Computed values

formula & case & method & remark & length of the Ga–O bond [Å] & length of the Ga–C bond [Å] & smallest r(Ga–O) to a substrate atom [Å] & Ga-O bond length to surface (max) [Å] & height along the surface normal, measured from the adsorbate-free slab's topmost heavy atom [Å] \\
\hline
hydroxylated (010) face of beta-Ga2O3 bearing 5.8 terminal and 5.8 bridging OH groups per square nanometer & Ga atom (in C2H6GaO; bonded to O and C, and to 2 O of the surface) of the adsorbed product of the step O-GaEt2* + H2O → O-GaEt(OH)* + C2H6 (earlier: GaEt3 binds at O-H and loses Et as C2H6), adsorbate coverage of 0.73 per nm² & r2SCAN+rVV10 & the product may have lower forms & 1.92 & 1.95 & 1.85 & 1.96 & -0.1 \\